First-principles data

When GaAlPSb (I212121) is calculated with DFT (PBE), the longest distance from P to its first shell of neighbours is 2.460 Å.
When EuScMn4P4 (P2/m) (+0.8% uniaxial strain along [010]) is calculated with DFT (PBEsol), the longest distance from P to its first shell of neighbours is 2.298 Å and the mean transverse strain is -0.276 %.
When WP2 (C2/m) (+0.8% uniaxial strain along [010]) is calculated with DFT (PBEsol), the longest distance from P to its first shell of neighbours is 2.768 Å and the mean transverse strain is -0.131 %.
We ran DFT (PBE) on Ta2VMoP4 (Pm, no. 6) (+2% uniaxial strain along [010]) and found that its longest distance from P to its first shell of neighbours is 3.001 Å and its mean transverse strain is -0.430 %.
We ran DFT (PBEsol) on Al4PAs2Sb (Pm) (-2.25% biaxial strain in the (010) plane) and found that its longest distance from P to its first shell of neighbours is 2.397 Å and its strain normal to the (010) plane is 1.751 %.
When BPS4 (I222) (+3.6% biaxial strain in the (001) plane) is calculated with r²SCAN+D3(BJ), the longest distance from P to its first shell of neighbours is 2.057 Å and the strain normal to the (001) plane is -3.689 %.
When In2Ga3AlP6 (Cm, no. 8) (-0.8% biaxial strain in the (100) plane) is calculated with DFT (PBEsol), the longest distance from P to its first shell of neighbours is 2.520 Å and the strain normal to the (100) plane is 0.538 %.
We ran DFT (PBEsol) on ordered Ta0.5Nb0.5P (Imm2, no. 44) (-2% biaxial strain in the (010) plane) and found that its longest distance from P to its first shell of neighbours is 2.511 Å and its strain normal to the (010) plane is 1.867 %.
When BaEuNi4P4 (C2/m, no. 12) (+2.4% biaxial strain in the (100) plane) is calculated with DFT (PBEsol), the longest distance from P to its first shell of neighbours is 2.323 Å and the strain normal to the (100) plane is -4.197 %.
When β-Mg2P2O7 (C2/m) (+0.8% biaxial strain in the (001) plane) is calculated with DFT (PBEsol), the longest distance from P to its first shell of neighbours is 1.582 Å and the strain normal to the (001) plane is -0.685 %.
We ran DFT (PBE) on Al12As9SbP2 (Pm, no. 6) (-1.2% biaxial strain in the (010) plane) and found that its longest distance from P to its first shell of neighbours is 2.417 Å and its strain normal to the (010) plane is 0.741 %.
We ran DFT (r2SCAN) on Nb3AsP2 (Cm, no. 8) (-1% biaxial strain in the (010) plane) and found that its longest distance from P to its first shell of neighbours is 2.561 Å and its strain normal to the (010) plane is 0.888 %.
We ran DFT (PBE) on Li4MoFe3P4 (Amm2, no. 38) (-3% biaxial strain in the (100) plane) and found that its longest distance from P to its first shell of neighbours is 2.808 Å and its strain normal to the (100) plane is 2.170 %.
When InSbPAs (Pmm2, no. 25) (-0.75% biaxial strain in the (010) plane) is calculated with DFT (PBEsol), the longest distance from P to its first shell of neighbours is 2.921 Å and the strain normal to the (010) plane is 0.315 %.
When In4Al2P3As3 (Pmm2, no. 25) (-2% biaxial strain in the (001) plane) is calculated with DFT (PBEsol), the longest distance from P to its first shell of neighbours is 2.538 Å and the strain normal to the (001) plane is 2.183 %.
When ordered In0.5Ga0.5P0.25As0.75 (Pm, no. 6) (-3.6% biaxial strain in the (001) plane) is calculated with DFT (PBEsol), the longest distance from P to its first shell of neighbours is 2.541 Å and the strain normal to the (001) plane is 2.639 %.
We ran DFT (PBEsol) on Cs4PF (Pmn2_1, no. 31) (+3% biaxial strain in the (001) plane) and found that its longest distance from P to its first shell of neighbours is 3.733 Å and its strain normal to the (001) plane is -2.034 %.
When NbPS (Immm) (+1% uniaxial strain along [100]) is calculated with DFT (PBEsol), the longest distance from P to its first shell of neighbours is 2.573 Å and the mean transverse strain is -0.247 %.
When BaFe2P2I2 (Immm) (+0.5% uniaxial strain along [100]) is calculated with DFT (PBEsol), the longest distance from P to its first shell of neighbours is 2.091 Å and the mean transverse strain is -0.216 %.
When Ga2AlPAs2 (Imm2) (-1% biaxial strain in the (001) plane) is calculated with DFT (PBE), the longest distance from P to its first shell of neighbours is 2.395 Å and the strain normal to the (001) plane is 0.885 %.
When Al3InP4 (Amm2) is calculated with DFT (PBE), the longest distance from P to its first shell of neighbours is 2.537 Å.
When ordered ThPSe0.5S0.5 (P2_1/m, no. 11) (at 2 GPa) is calculated with DFT (r2SCAN), the longest distance from P to its first shell of neighbours is 3.198 Å and the change in volume is -2.014 %.
When Al6AsP2Sb3 (Cm) (+1.6% uniaxial strain along [001]) is calculated with DFT (PBE), the longest distance from P to its first shell of neighbours is 2.483 Å and the mean transverse strain is -0.398 %.
We ran DFT (PBEsol) on ordered In0.5Al0.5P0.5As0.5 (Pmm2, no. 25) and found that its longest distance from P to its first shell of neighbours is 2.539 Å.
We ran DFT (PBE) on BaPSe3 (P2_1/c, no. 14) (+1.6% uniaxial strain along [001]) and found that its longest distance from P to its first shell of neighbours is 2.273 Å and its mean transverse strain is -0.580 %.
When ordered Sb0.5PAs0.5Ga (Imm2, no. 44) (-3% biaxial strain in the (100) plane) is calculated with DFT (PBE), the longest distance from P to its first shell of neighbours is 2.376 Å and the strain normal to the (100) plane is 1.779 %.
When In4GaP5 (Imm2) (-3.6% uniaxial strain along [001]) is calculated with DFT (r2SCAN), the longest distance from P to its first shell of neighbours is 2.552 Å and the mean transverse strain is 1.295 %.
We ran DFT (PBE) on ordered NbAs0.5P0.5 (Pc, no. 7) (+0.5% uniaxial strain along [010]) and found that its longest distance from P to its first shell of neighbours is 2.617 Å and its mean transverse strain is -0.126 %.
When Ga2AlNP2 (Imm2, no. 44) (at 5 GPa) is calculated with DFT (PBE), the longest distance from P to its first shell of neighbours is 2.307 Å and the change in volume is -4.515 %.
When Al3NP2 (C222, no. 21) (-1% uniaxial strain along [100]) is calculated with DFT (PBEsol), the longest distance from P to its first shell of neighbours is 2.358 Å and the mean transverse strain is 0.341 %.
When GaPN2O (Cm, no. 8) (-1.5% biaxial strain in the (001) plane) is calculated with DFT (PBEsol), the longest distance from P to its first shell of neighbours is 1.655 Å and the strain normal to the (001) plane is 0.508 %.
When phosphorus (Cmce, no. 64) (at 0.5 GPa) is calculated with PBE+D3(BJ), the longest distance from P to its first shell of neighbours is 2.251 Å and the change in volume is -1.786 %.